Computed values

## Nb6AsP5 [Imm2], +1.6% uniaxial strain along [010]
MACE-MPA-0 (machine-learned potential) results
E_strain: 3.319 meV per atom
uniaxial tensile stress (negative in compression): 4.146 GPa

## cubic perovskite caesium calcium fluoride [Pm-3m]
DFT-PBE results
electron band mass: 0.45 m_e

## Sc3InAl2N6 [Cm], +0.75% biaxial strain in the (001) plane
DFT-PBEsol results
remark: without LO-TO splitting
highest phonon wavenumber at q = 0 (without LO–TO splitting): 692 cm⁻¹

## Co2Ni2SiGe3 [Pm]
DFT (LDA) results
DOS near E_F (about ±0.2 eV): 0.369 states/eV per atom